Computed values

We ran r²SCAN+rVV10 on the reaction Sn-O + HF → Sn-F + H-O of one molecule with one Sn-O bond in ZnSnO3 with an amorphous structure (at one 2.03 Å bond picked for a low product, with the attacked Sn bonded to 5 O, and the leaving O to 3 Sn at angles of 114° and 144° to the bond, in the product) (remark: a learned potential made the glass; other bonds change too; the molecule splits at another bond first; the attacked bond doesn't fully break) and found that its Sn–O distance (attacked atom to leaving atom) is 2.06 Å, its distance of the molecule's fluorine atom from the attacked tin atom is 2.22 Å, its separation between the incoming molecule's F and the transferred H is 3.40 Å and its leaving O–transferred H separation is 1.01 Å.